r²SCAN gives the 12 O atoms (those within 4 Å of the defect) at an O vacancy (charge 0; the missing O was bonded to 1 In and 2 Ga; nearest metals Ga at 1.5 Å, In at 1.9 Å, Ga at 2.4 Å, Ga at 2.7 Å and Ga at 3.5 Å) in amorphous oxide of In and Ga in the atomic ratio 3:1 (remark: not checked against measurements; a learned potential made the glass) a mean initial-state chemical shift in O 1s binding energy with respect to the same sites in the defect-free host of 0.01 eV.
r²SCAN predicts that the 10 O atoms (those within 4 Å of the defect) at an O vacancy (charge +2; the missing O was bonded to 2 Ga and 1 Zn; nearest metals Ga at 1.9 Å, Ga at 2.0 Å, Zn at 2.7 Å, Zn at 2.8 Å and Zn at 3.2 Å) in amorphous InGaZnO4 quenched at 3 K/ps (remark: not checked against measurements; a learned potential made the glass; without the cell's charged background, about 0.2 eV higher per unit of positive charge) has a mean initial-state chemical shift in O 1s binding energy with respect to the same sites in the defect-free host of 0.31 eV.
r²SCAN predicts that the 11 O atoms (those within 4 Å of the defect) at an O vacancy (charge +2; the missing O was bonded to 1 In, 1 Ga and 2 Zn; nearest metals Ga at 1.9 Å, In at 2.4 Å, Zn at 2.4 Å, Zn at 2.9 Å and Zn at 3.0 Å) in amorphous multicomponent oxide with In, Ga and Zn cations in a mole ratio of 3:1:2 (remark: not checked against measurements; a learned potential made the glass; includes a lasting rearrangement of the glass; without the cell's charged background, about 0.2 eV higher per unit of positive charge) has a mean initial-state chemical shift in O 1s binding energy with respect to the same sites in the defect-free host of 0.14 eV.
PBEsol on HSE06 geometries gives the model's 4 O atoms bonded to two Ga, one In and one Zn in the amorphous InGaZnO4 in a stack of amorphous Al2O3 on an amorphous InGaZnO4 substrate (remark: atoms' shifts narrowly missed their lab check; one small model of the interface) an average initial-state O 1s core-level shift relative to the mean binding energy inside the amorphous InGaZnO4 of 0.01 eV, a min ΔEB(O 1s, initial state) relative to the amorphous InGaZnO4 interior mean of -0.16 eV and a maximum initial-state O 1s core-level shift relative to the mean line inside the amorphous InGaZnO4 of 0.24 eV.
r²SCAN gives the 12 O atoms (those within 4 Å of the defect) at an O vacancy (charge 0; the missing O was bonded to 3 In; nearest metals In at 1.7 Å, In at 2.0 Å, In at 2.6 Å, Zn at 3.3 Å and In at 3.6 Å) in amorphous In-Ga-Zn oxide (In:Ga:Zn = 3:1:1) (remark: not checked against measurements; a learned potential made the glass) a mean initial-state chemical shift in O 1s binding energy with respect to the same sites in the defect-free host of -0.06 eV.
r²SCAN predicts that the 14 O atoms (those within 4 Å of the defect) at an O vacancy holding one H (charge +1; as H on metal; the missing O was bonded to 2 In and 1 Ga; nearest metals In at 1.8 Å, In at 2.0 Å, Ga at 2.8 Å, In at 3.6 Å and Ga at 3.7 Å) in amorphous oxide of In and Ga in the atomic ratio 1:1 (remark: not checked against measurements; a learned potential made the glass; includes a lasting rearrangement of the glass; without the cell's charged background, about 0.2 eV higher per unit of positive charge) has a mean initial-state chemical shift in O 1s binding energy with respect to the same sites in the defect-free host of -0.02 eV.
r²SCAN predicts that the 12 O atoms (those within 4 Å of the defect) at interstitial H (charge -1; as H on metal; nearest metals In at 1.8 Å, In at 1.9 Å, Zn at 2.9 Å, In at 3.0 Å and Zn at 3.4 Å) in amorphous oxide of In and Zn in the atomic ratio 2:1 (remark: not checked against measurements; a learned potential made the glass; usually not the lowest form at this charge; without the cell's charged background, about 0.2 eV higher per unit of positive charge) has a mean initial-state chemical shift in O 1s binding energy with respect to the same sites in the defect-free host of -0.07 eV.
PBEsol on HSE06 geometries gives the model's 64 O atoms bonded to two Si in the amorphous SiO2 in a stack of SiO2 on 4H-SiC(1-100) (remark: atoms' shifts narrowly missed their lab check; one small model of the interface) an average initial-state O 1s core-level shift relative to the mean binding energy inside the amorphous SiO2 of 0.00 eV, a min ΔEB(O 1s, initial state) relative to the amorphous SiO2 interior mean of -0.38 eV and a maximum initial-state O 1s core-level shift relative to the mean line inside the amorphous SiO2 of 0.46 eV.